HSE06 hybrid DFT run on NaCaLuF6 [P3] finished: D_calc = 5.364 g/cm3, mean nearest-neighbour distance = 2.292 Å, lattice constant a = 5.975 Å, cell parameter along the c axis = 3.525 Å, Lu-site bond length averaged over the 9 nearest neighbours = 2.298 Å
r2SCAN meta-GGA run on Sc5As4Se [I4/m] finished: atomic volume = 20.6 Å3/atom
HSE06 hybrid DFT run on BaAuSn3 [I4mm] finished: computed energy gap = 0.00 eV
DFT-LDA run on CrPt4Ni3 [I4/mmm], -3.6% uniaxial strain along [001], other dimensions held finished: net magnetic moment μ = 0.12 μB per atom